SrTiO<sub>3</sub>/CaZrO<sub>3</sub> superlattice (perovskite structure, (111) orientation), 1 and 1 cation planes in turn, stress-free, space group Pc, pseudocubic axes a ≤ b ≤ c
functional: r²SCAN+rVV10
remark: not checked against measurements; the cell is polar, so this may be a frozen ferroelectric's response; omits the quantum motion that keeps real SrTiO3 non-polar
ionic polarisation using formal charges: 2.9 μC cm⁻²

rutile-type TiO<sub>2</sub> with 1 Ge substituted for Ti per 8 formula units, (110) film at +2% biaxial strain, space group Cm, the ideal rutile cell's axes a ≤ b
functional: LDA
remark: not checked against measurements; functionals disagree on whether it's polar; for one orientation of the dopants; the soft mode is very sensitive to the pseudopotentials; the cell is polar, so this may be a frozen ferroelectric's response; undoped rutile TiO2 comes out much too soft; includes local shifts around the defects
ionic polarisation using formal charges: 7.0 μC cm⁻²

anatase TiO2 with 1 Dy for Ti and 1 interstitial H in 8 formula units, lowest arrangement found, stress-free, space group P1, the ideal anatase cell's axes a ≤ b
functional: PBEsol
remark: not checked against measurements; the cell is polar, so this may be a frozen ferroelectric's response; includes local shifts around the defects
ionic polarisation using formal charges: 5.6 μC cm⁻²

perovskite BaTiO3 with 1 Ti vacancy and 2 O vacancies in 8 formula units, lowest arrangement found, stress-free, space group Cm, pseudocubic axes a ≤ b ≤ c
functional: PBEsol
remark: not checked against measurements; the cell is polar, so this may be a frozen ferroelectric's response; includes local shifts around the defects
ionic polarisation using formal charges: 14.0 μC cm⁻²

perovskite BaTiO<sub>3</sub> with 2 La substituting for Ba and 1 Ba vacancy per 8 formula units, stress-free monoclinic Cm phase, most stable ordering found, pseudocubic frame with a ≤ b ≤ c
functional: LDA
remark: not checked against measurements; functionals disagree on how polar it is; the cell is polar, so this may be a frozen ferroelectric's response; includes local shifts around the defects
ionic polarisation using formal charges: 6.9 μC cm⁻²

(La, Sc) co-substituted perovskite CaTiO<sub>3</sub> (2 La on Ca sites and 2 Sc on Ti sites per 8 formula units), single stress-free SQS cell, P1, axes a<sub>pc</sub> ≤ b<sub>pc</sub> ≤ c<sub>pc</sub>
functional: LDA
remark: not checked against measurements; the perovskite cell's tilts and polarity may come from its cation order; functionals disagree on how polar it is; the cell is polar, so this may be a frozen ferroelectric's response; includes local shifts around the defects
ionic polarisation using formal charges: 3.8 μC cm⁻²

(Al + Mo)-doped rutile TiO<sub>2</sub> (8-f.u. cell, Ti sites substituted with 2 Al and 1 Mo), Imm2 symmetry, lowest in energy of the configurations tested, relaxed at zero stress, axes as in ideal rutile (a ≤ b)
functional: PBEsol
remark: not checked against measurements; the cell is polar, so this may be a frozen ferroelectric's response; undoped rutile TiO2 comes out much too soft; includes local shifts around the defects
ionic polarisation using formal charges: 5.4 μC cm⁻²

rutile TiO2 with 1 Sr for Ti and 2 Ta for Ti in 8 formula units, lowest arrangement found, stress-free, space group Cm, the ideal rutile cell's axes a ≤ b
functional: r²SCAN+rVV10
remark: not checked against measurements; the cell is polar, so this may be a frozen ferroelectric's response; undoped rutile TiO2 comes out much too soft; includes local shifts around the defects
ionic polarisation using formal charges: 12.6 μC cm⁻²

Ca-alloyed SrTiO<sub>3</sub> perovskite with 5 Ca on the Sr sublattice per 8 formula units, single SQS, zero stress, space group Pm, pseudocubic axes a ≤ b ≤ c
functional: r²SCAN+rVV10
remark: not checked against measurements; the perovskite cell's tilts and polarity may come from its cation order; the cell is polar, so this may be a frozen ferroelectric's response; omits the quantum motion that keeps real SrTiO3 non-polar; includes local shifts around the defects
ionic polarisation using formal charges: 13.7 μC cm⁻²

rutile-type TiO<sub>2</sub> with 2 substitutional Al on the Ti sublattice and 1 vacancy on the O sublattice per 16-formula-unit cell, lowest-energy configuration found, (101) film under -1% biaxial strain, space group P1, ideal rutile axes
functional: PBEsol
remark: not checked against measurements; the rutile cell can't hold a distortion that may lower it; for one orientation of the dopants; the cell is polar, so this may be a frozen ferroelectric's response; undoped rutile TiO2 comes out much too soft; includes local shifts around the defects
ionic polarisation using formal charges: 8.4 μC cm⁻²

Ba-alloyed SrTiO<sub>3</sub> perovskite with 4 Ba on the Sr sublattice per 8 formula units, one quasi-random cell, (111) film at +2% biaxial strain, space group Cc, pseudocubic axes a ≤ b ≤ c
functional: PBEsol
remark: not checked against measurements; for one orientation of the dopants; the cell is polar, so this may be a frozen ferroelectric's response; omits the quantum motion that keeps real SrTiO3 non-polar; includes local shifts around the defects
ionic polarisation using formal charges: 26.9 μC cm⁻²

Zr-alloyed BaTiO<sub>3</sub> perovskite with 3 Zr on the Ti sublattice per 8 formula units, stress-free SQS, one configuration, sp. gr. Cm, pseudocubic c ≥ b ≥ a
functional: PBEsol
remark: not checked against measurements; the cell is polar, so this may be a frozen ferroelectric's response; includes local shifts around the defects
ionic polarisation using formal charges: 18.5 μC cm⁻²

Zr-alloyed SrTiO<sub>3</sub> perovskite with 1 Zr on the Ti sublattice per 4 formula units, (110)-oriented film under -2% biaxial strain, space group P1, pseudocubic setting with a ≤ b
functional: LDA
remark: not checked against measurements; for one orientation of the dopants; the cell is polar, so this may be a frozen ferroelectric's response; omits the quantum motion that keeps real SrTiO3 non-polar; includes local shifts around the defects
ionic polarisation using formal charges: 7.2 μC cm⁻²

rutile-type TiO<sub>2</sub>, (100) film strained 25% of the way to the lattice of SnO2, space group Pnn2, the ideal rutile cell's axes
functional: LDA
remark: not checked against measurements; functionals disagree on how polar it is; the cell is polar, so this may be a frozen ferroelectric's response; undoped rutile TiO2 comes out much too soft
ionic polarisation using formal charges: 10.5 μC cm⁻²

rutile TiO2 with 1 Nd for Ti and 1 interstitial H in 8 formula units, lowest arrangement found, stress-free, space group P1, the ideal rutile cell's axes a ≤ b
functional: LDA
remark: not checked against measurements; the rutile cell is partly reconstructed; the cell is polar, so this may be a frozen ferroelectric's response; undoped rutile TiO2 comes out much too soft; includes local shifts around the defects
ionic polarisation using formal charges: 21.9 μC cm⁻²

rutile-type TiO<sub>2</sub> with 1 Sn substituted for Ti per 8 formula units, (110) film at +2% biaxial strain, space group Cm, the ideal rutile cell's axes a ≤ b
functional: r²SCAN+rVV10
remark: not checked against measurements; the cell is polar, so this may be a frozen ferroelectric's response; undoped rutile TiO2 comes out much too soft; includes local shifts around the defects
ionic polarisation using formal charges: 8.2 μC cm⁻²